Within rev-vdW-DF2, CH3C(C)CH2 adsorbed on Al-terminated Al3Ti(110) (remark: this method missed its lab check) is found to have a formation energy relative to CH4(g) and H2(g) of 3.80 eV.

Within ωB97M-V//r2SCAN+rVV10, the ligand transfer F* + CCl4 → Cl* + CFCl3, which hands Cl to a top Al atom (originally bonded to 6 F) on α-AlF3(01-12) at the hexacoordinated surface site (1.92 nm² cell) (remark: not checked against measurements) is found to have an adsorption energy of the unreacted molecule (negative = exothermic) of -0.62 eV, a reaction energy from the separated reactants to the separated products of 0.10 eV, a ΔE from separated reactants to adsorbed products, prior to desorption of -0.62 eV and a desorption energy of the gaseous reaction product of 0.72 eV.

Within r2SCAN + T-matrix and Boltzmann transport, substitutional Ba (Ba_C) in diamond (carbon) (neutral, 1e20 defects/cm³) (remark: this method missed its lab check) is found to have a lattice contribution to thermal conductivity at 300 K including boundary scattering with L_b = 20 nm of 56.2 W/mK, a lattice contribution to thermal conductivity at 300 K including boundary scattering with L_b = 100 nm of 134 W/mK and a lattice contribution to thermal conductivity at 300 K including boundary scattering with L_b = 1000 nm of 221 W/mK.

Within HSE06-D3(BJ)//r2SCAN+rVV10, the etch step (*O)3SnF + HF(g) → (*O)2SnF2···*OH (HF adding across the Sn-O back bond; Sn in place of the reacting Si atom) on α-cristobalite SiO2(101) with 4.9 single silanols per nm² (1.63 nm² cell) (remark: r2SCAN+rVV10 missed its lab check on barriers; a lower adsorbed state, with the proton already passed, may exist) is found to have an E_a (from the adsorbed state) of 0.26 eV.

Within HSE06 hybrid DFT, the vacancy–vacancy complex (Va_O–Va_Zr) in HZO (Pc) (polar orthorhombic phase, Hf and Zr in alternate (001) planes, charge -3, spin 1/2, on the O site with 1 Hf and 2 Zr at a mean 2.11 Å, about C1 symmetry, nucleus: Hf with 7 O at 2.04 to 2.25 Å, 6.07 Å from the atom with the most spin) (remark: the isotropic part lacks core polarization) is found to have a principal component of A(¹⁷⁷Hf) with the smallest absolute value of 9.19 MHz, a ¹⁷⁷Hf principal hyperfine coupling constant (middle by magnitude) of 9.56 MHz and a ¹⁷⁷Hf principal hyperfine coupling constant (largest in magnitude) of 10.1 MHz.

Rh-site Ni at the energy barrier top for 1/6[11-2] shear on (111) in rhodium (Fm-3m) was studied in r2SCAN meta-GGA (remark: not checked against measurements), where its segregation energy at the site closest to the fault plane (negative = bound) equals -0.058 eV and its change in fault energy per 1% of sites, estimated for a dilute random solid solution equals -3.5 mJ/m².

wurtzite GaN containing 4.17 at.% boron relative to total cations ((0001) film at +3% biaxial strain, one quasi-random Ga46B2N48 cell) was studied in r2SCAN+rVV10 (remark: not checked against measurements), where its lattice parameter a equals 3.245 angstrom and its lattice constant c equals 5.060 angstrom.

Within RPBE on rescaled r2SCAN geometries, a free-standing 0.67 nm thick (100) film of NbP (I41md) (4 atomic layers, 300 K, current along [001]) (remark: not checked against measurements) is found to have a Sharvin conductance per unit width of 2.38 G₀/nm, an area-specific ballistic conductance G_bal/A of 0.274 ×10¹⁵ S/m², a ballistic conductance per area normalized to the bulk value of 10.4 and a conductivity relative to bulk at the same constant relaxation time of 8.47.

An O atom (bonded to 2 In, 1 Ga and 1 Zn; 2.87 Å from the defect) at an O vacancy holding one H (charge +1; as H on metal; the missing O was bonded to 2 In and 1 Zn; nearest metals Zn at 1.8 Å, In at 2.1 Å, In at 2.1 Å, Ga at 3.3 Å and Zn at 3.5 Å) in amorphous InGaZnO4 generated with a cooling rate of 3 K/ps was studied in HSE06 on r2SCAN geometries (remark: such values missed their lab check; a learned potential made the glass), where its oxygen-17 quadrupolar coupling C_Q equals 2.92 MHz.

the gas-phase dissociative electron attachment e⁻ + NEtMe2 → NEtMe + CH3⁻ (parent molecule: ethyldimethylamine) was studied in r2SCAN-D4//ωB97X-D3(BJ) (remark: not checked against measurements), where its thermochemical onset at 0 K equals 2.97 eV.

the loss of one H atom from adsorbed CHC to the Ni/Si-terminated NiSi(111) surface, leaving C2* and H* was studied in RPBE//rev-vdW-DF2 (remark: the surface itself rearranges), where its activation barrier relative to the adsorbed reactant equals 1.13 eV.

The reaction Zr-O + H2 → Zr-H + H-O of one molecule with one Zr-O bond in glassy ZrO2 (at one 2.01 Å bond picked for a low transition state, with the attacked Zr bonded to 7 O, and the leaving O to 2 Zr at an angle of 150° to the bond, with the molecule beside it, before it reacts) was studied in r2SCAN+rVV10 (remark: a learned potential made the glass), where its distance between the attacked Zr and the leaving O equals 2.01 angstrom, its r(Zr_attacked–H_mol) for the molecule's attacking atom equals 3.82 angstrom, its H(attacking)–H(transferred) distance equals 0.74 angstrom and its distance between the leaving O and the transferred H equals 2.09 angstrom.

Within r2SCAN on rescaled PBEsol geometries, an unsupported 0.8-nm-thick nanosheet with (110) faces, made of cobalt aluminide (Pm-3m) (4 atomic layers, with 8.9 Cl atoms/nm² adsorbed in an ordered layer on the top face) (remark: not checked against measurements; the adsorbed atoms are so close that they probably repel and overlap) is found to have a chlorine adsorption energy ΔE_ads per adatom (referenced to ½ Cl2, negative if favorable, without zero-point correction) of -1.81 eV.

Within r2SCAN meta-GGA, O-deficient site (V_O) with added H close to the a-Al2O3/a-InGa3Zn2O8 interface (5.2 Å into the amorphous Al2O3 from interface 1) (remark: one site in one model; a lower structure may be missing; the passivant doesn't stay bonded at the defect; not checked against measurements) is found to have a binding energy of H relative to interstitial H at 4.1 Å into the amorphous Al2O3, positive for bound, E_F at the a-InGa3Zn2O8 VBM of 0.16 eV and a H binding energy relative to interstitial H 4.1 Å into a-Al2O3, positive if bound, E_F at midgap of a-InGa3Zn2O8 of 0.16 eV.

the gas-phase dissociative ionization e⁻ + SnH2(thf) → SnH(thf)⁺ + H + 2 e⁻ (thf: tetrahydrofuran) was studied in ωB97M-V//ωB97X-D3(BJ) (remark: not checked against measurements), where its thermochemical onset at 0 K equals 8.49 eV.

Within RPBE//r2SCAN+rVV10, the reaction CH3* + H* → CH4(g) (recombinative desorption) at neighbouring atoms of two dimers in one row (Si-CH3 and Si-H) on Si(001)-(2×1), bare except at the reaction site (2.36 nm² cell) (remark: not checked against measurements) is found to have a reaction energy to the separated products of 1.00 eV, a ΔE_r to the adsorbed product state, prior to desorption of 1.08 eV and an energy cost of desorbing the gaseous product from the surface of -0.08 eV.